Calculated properties

[rev-vdW-DF2] Ca2IrB in R3m: computed band gap = 0.0 eV
[HSE] NbHfCN in I-4m2: E_form = -1.2 eV/atom